formula; symmetry; case; functional; remark; result
diamond cubic Si; Fd-3m; Se on Si's site next to Se on Si's site, charge +1, spin 1/2, about D3d symmetry, nucleus: Si with 4 Si at 2.35 to 2.36 Å, 4.45 Å from the atom with the most spin, mean of 6 alike; r²SCAN on HSE06 geometries; "probably depends on the cell's size; sensitive to the k-mesh"; net unpaired spin inside the atomic Voronoi polyhedron 0.002 electrons
elementary step SiF(CH3)2* + * → Si(CH3)2* + F* on Pt(111); -; -; r²SCAN+rVV10//rev-vdW-DF2; the same calculation in rev-vdW-DF2 missed its lab check; E_a from the adsorbed reactant 1.53 eV
gas-phase dissociation PhNMe2⁺ → Ph + NMe2⁺ (rearranged); -; parent molecule: N,N-dimethylaniline; ωB97M-V//ωB97X-D3(BJ); not checked against measurements; dissociation energy D_0 2.64 eV
reaction of aqueous HF2⁻ with Si(OSiH3)(SiH3)2-H (a cluster model of the native oxide on silicon) that breaks the Si-H bond; -; 1 M etchant, 3 more waters treated explicitly, associative channel; ωB97M-V/C-PCM//B3LYP-D4; "this method missed its lab check; the change with temperature is unreliable"; common logarithm of the transition-state theory (TST) rate per bond per second in 1 molar etchant at 80 °C 0.7
the aqueous cleavage of the Si-Si bond of SiF3-SiH2CH3 (a cluster model of carbon-doped silicon) by water; -; 3 further explicit waters, in pure water, associative path; ωB97M-V/SMD//B3LYP-D4; "this method missed its lab check; the change with temperature is unreliable; a lower path may exist"; "ΔG‡(80 °C, largest rise from reactants or any earlier minimum) 137.8 kJ/mol; log10 k (Eyring, per bond, k in s⁻¹, 80 °C, pure water) -7.5; ΔG‡(160 °C, largest rise from reactants or any earlier minimum) 151.5 kJ/mol; log10 k (Eyring, per bond, k in s⁻¹, 160 °C, pure water) -5.3"
amorphous In2O3; -; reaction In-O + CH3OH → In-OCH3 + H-O of one molecule with one In-O bond, at one 2.24 Å bond picked for a low transition state, with the attacked In bonded to 5 O, and the leaving O to 4 In at angles of 97°, 101° and 135° to the bond; r²SCAN+rVV10; "a learned potential made the glass; other bonds change too; the molecule falls apart with no barrier"; change in zero-point energy on reaction (from the free molecule and the empty glass) 0.16 eV
single Ti adatom at a triangular-microfacet step edge (B step) on the (0001) face of Os; -; -; transition-state theory on r²SCAN+rVV10; this method missed its lab check on barriers; "jump rate per path parallel to the step at its foot, 25 °C 1.1e+06 s⁻¹; jump rate per path parallel to the step at its foot, 100 °C 2.2e+07 s⁻¹; jump rate per path parallel to the step at its foot, 250 °C 6.2e+08 s⁻¹; jump rate per path parallel to the step at its foot, 400 °C 4e+09 s⁻¹"
cubic Mo3Al; Pm-3n, #223; one C atom captured by the Al monovacancy; RPBE on rescaled r²SCAN geometries; not checked against measurements; "common logarithm of the vacancy content per matrix atom that puts half of the C in C–vacancy complexes at 100 °C -25.1; common logarithm of the vacancy content per matrix atom that puts half of the C in C–vacancy complexes at 400 °C -14.4; common logarithm of the vacancy content per matrix atom that puts half of the C in C–vacancy complexes at 800 °C -9.4"
first transition state in the aqueous oxidation of the Si-Ge bond of Si(OH)3-Ge(GeH3)3 (a cluster model of SiGe) by peracetic acid; -; "3 further explicit waters, etchant at 1 mol/L, multistep oxidation; at this point: Si-O forms and H transfer"; B3LYP-D4/C-PCM; -; "Si-Ge bond distance (bond to the leaving group) 2.408 Å; imaginary frequency (absolute value) 256 cm⁻¹; interatomic distance r(Si-O) for the developing bond 2.095 Å; angle θ between the incipient bond and the bond to the leaving group (LG) 82 degrees"
individual Sb atom on the (100) surface of Rh; -; -; transition-state theory on r²SCAN+rVV10; "this method missed its lab check on barriers; the program warned about an electronic state; the prefactor is assumed, and may be tenfold off"; "adatom-surface atom exchange rate per path at 25 °C 2.3e-15 s⁻¹; adatom-surface atom exchange rate per path at 100 °C 6.4e-10 s⁻¹; adatom-surface atom exchange rate per path at 250 °C 0.0010 s⁻¹; adatom-surface atom exchange rate per path at 400 °C 2.8 s⁻¹"
an O vacancy with added S near the interface of amorphous Al2O3 on amorphous InGa3Zn2O8; -; 0.3 Å into the amorphous InGa3Zn2O8 from interface 1; r²SCAN; "one site in one model; includes a wider rearrangement of the stack; a lower structure may be missing; its depth differs with its charge; not checked against measurements"; detachment energy of sulfur as a free atom, with the charge state staying at +2 1.75 eV
O-vacancy–H complex near the interface of SiO2 on the basal polar faces of 4H-SiC; -; depth 3.1 Å in a-SiO2 from interface 1, on Si-face 4H-SiC (0001); r²SCAN; "one site in one model; the passivant doesn't stay bonded at the defect; not checked against measurements"; detachment energy of hydrogen as a free atom, with the charge state staying at +2 2.10 eV
cubic Mo3Si; Pm-3n, #223; migration of the Li interstitial; RPBE on r²SCAN geometries; not checked against measurements; "migration barrier in all three dimensions 0.41 eV; solution energy at the highest saddle point, relative to bulk Li 5.44 eV"
Ge(111) with one H atom bonded to every first-layer Ge atom; -; "reaction Ge-H* + Si2Cl6 → Ge-Si(SiCl3)Cl2* + HCl (ligand exchange on a hydrogen-ended surface; SiCl3 = trichlorosilyl), periodic surface cell, 1.25 nm²"; HSE06-D3(BJ)//r²SCAN+rVV10 with a ωB97M-V cluster correction; not checked against measurements; "activation energy from the adsorbed state 2.39 eV; E_TS relative to separated reactants 1.86 eV; E_b,rev referenced to the adsorbed products 1.90 eV; ΔE‡_overall, largest rise from any state to a subsequent one, desorption step included 2.39 eV"
amorphous In-Ga-Zn oxide (In:Ga:Zn = 2:3:1); -; "O atom (bonded to 1 In and 2 Ga; 3.10 Å from the defect) at interstitial H (charge -1; as a hydroxyl; nearest metals In at 2.3 Å, Ga at 2.5 Å, Ga at 2.6 Å, Ga at 2.7 Å and Zn at 3.0 Å)"; HSE06 on r²SCAN geometries; "such values missed their lab check; a learned potential made the glass; metals trap two of the electrons, and in HSE06 such forms are almost never as stable as charge +1; includes a lasting rearrangement of the glass"; ¹⁷O quadrupolar coupling constant C_Q 5.94 MHz
amorphous LaAlO3 network; -; one Ne atom, at one cell's bottleneck, in a ring of 2 Al, 2 La and 4 O atoms, centred 1.82 Å from the nearest atom of the undisturbed glass, closest contact Ne to O 2.22 Å; rev-vdW-DF2 on r²SCAN+rVV10 geometries; "not checked against measurements; a learned potential made the glass"; "permeation energy barrier ΔE_perm (top of the easiest pathway through the glass, with the free gas as zero) 1.84 eV; migration energy E_m (deepest site to the peak of the lowest-barrier path across the glass) 1.57 eV"